La2HfIr4Ge3 [P-4m2, No. 115] was studied in r2SCAN, where its wavelength of the reflectance dip equals 550 nm and its reflectance R(λ_dip) equals 40 %.
Rh3InSnSe2 [R-3m, No. 166] was studied in r2SCAN, where its wavelength of the reflectance dip equals 450 nm and its reflectance R(λ_dip) equals 40 %.